First-principles data

An O atom (bonded to 3 In and 1 Zn at 1.97 to 2.29 Å) in amorphous InGaZnO4 (cooled at 3 K/ps) (defect-free, quenched sample 1) was studied in r2SCAN (remark: such values missed their lab check; a learned potential made the glass), where its ¹⁷O quadrupole coupling C_Q (eQV_zz/h) equals 1.62 MHz and its quadrupolar asymmetry equals 0.73.